Task: estimate the HSE06 on r2SCAN geometries result for an O atom (bonded to 2 Ga and 1 Zn; 3.58 Å from the defect) at an O vacancy (charge 0; the missing O was bonded to 2 Ga and 1 Zn; nearest metals Ga at 1.5 Å, Ga at 1.6 Å, Zn at 3.3 Å, Ga at 3.3 Å and Ga at 3.5 Å) in amorphous gallium zinc oxide with an atomic Ga:Zn ratio of 2:1 (remark: such values missed their lab check; a learned potential made the glass).
Answer: C_Q(¹⁷O) 5.82 MHz

Task: estimate the r2SCAN result for an O atom (bonded to 1 In and 3 Zn at 1.94 to 2.17 Å) in amorphous indium zinc oxide with an atomic In:Zn ratio of 1:2 (no defects, quench #4) (remark: such values missed their lab check; a learned potential made the glass).
Answer: C_Q(¹⁷O) 2.88 MHz and quadrupolar asymmetry 0.61